Simulation summary

CaHF in F-43m by HSE06 → median of the optical transition energies 10.69 eV, ΔE_mix vs. Fm-3m CaF2 and Fm-3m CaH2 12.47 meV/atom
Pb4Sn4Se2Te3S3 in Pm by GGA-PBEsol → median of the optical transition energies 1.707 eV, ΔE_mix vs. R3m Pb2Sn2SeTe3 and R3m Pb2Sn2SeS3 46.07 meV/atom
SnPb5S3TeSe2 in Cm by HSE06 → median of the optical transition energies 3.054 eV
SrPb3Ba2B2N6 in I4mm by HSE06 → median of the optical transition energies 4.318 eV
Tl2InWO3F3 in R3 by SCAN+rVV10 → median of the optical transition energies 6.312 eV
GeSeTe in I212121 by HSE06 → median of the optical transition energies 4.312 eV
ScNbO4 in Cmcm by r²SCANh → median of the optical transition energies 9.199 eV
Ga2AlB2P5 in Cm by HSE06 → median of the optical transition energies 5.783 eV
CsKS in Pnma by HSE06 → median of the optical transition energies 6.960 eV
Ag3PO4 in R3c by GGA-PBEsol → median of the optical transition energies 6.660 eV
Cd2HgS3 in Imm2 by HSE12 → median of the optical transition energies 6.771 eV
ZrO2 in Pnma by revPBE0 → median of the optical transition energies 11.02 eV
SrYCuSTe2 in Cmcm by HSE06 → median of the optical transition energies 5.181 eV
Zn2SbPI2 in Pm by HSE06+D3(BJ) → median of the optical transition energies 4.994 eV
MgZn2Se2S in Cm by PBE0 → median of the optical transition energies 7.675 eV
Sr2Ga2TaNbO10 in P-1 by HSE06 → median of the optical transition energies 10.48 eV, ΔE_mix vs. C2/c SrGaTaO5 and C2/c SrGaNbO5 0.104 meV/atom